Simulation summary

compound  space group  case  theory  remark  result
Ca2Ag(101) surface  I4/mcm, tetragonal  12.2 Å thick film  DFT-PBEsol  doubtful  electronic density of states near the Fermi level (within about 0.2 eV) 0.782 states/eV per atom
Yb4Rh7Sb6  Im-3m, cubic  indium incorporated on the antimony sublattice, site fraction 1/24  optB86b-vdW  doubtful: it includes the strain energy of another functional's geometry  energy of substitution 0.7 eV
Cd4FeOTe4  I-4, tetragonal  -  SevenNet-l3i5 (machine-learned potential)  -  bulk modulus K 35 GPa
LaNiGeN(100) surface  P4/nmm, tetragonal  5.7 Å thick film  PBEsol+DMFT  -  largest screened d-shell local moment in the paramagnetic phase 0.084 Bohr magnetons; largest instantaneous d-shell magnetic moment 1.001 Bohr magnetons; m*/m_band 1.220
Ca2MnI6  -  nanosheet  HISS  -  computed widest DOS gap near the Fermi level EF 4.935 eV; computed HOMO-LUMO gap 4.935 eV; largest atomic spin magnetic moment 4.762 Bohr magnetons
Sr2Au3AgAl4  C222, orthorhombic  gallium incorporated on the aluminum sublattice (site 3 of 3), site fraction 1/12  DFT-PBEsol  -  energy of substitution 0.0 eV
ordered Ga1.5Al1.5N2As  P3m1, trigonal  tin incorporated on the aluminum sublattice (next to 3 N), site fraction 1/9  DFT-r2SCAN  -  a 3.431 Å; c-axis length 17.34 Å; average distance from the dopant site to its 3 nearest neighbors 2.505 Å; ΔV/V (per-atom volumes) 3.344 %
Ga4Al4N5As3  Cm, monoclinic  neutral gallium vacancy defect (next to 2 N), 32-atom cell, μi = μi(pure element)  DFT-r2SCAN  -  energy of formation 0.9 eV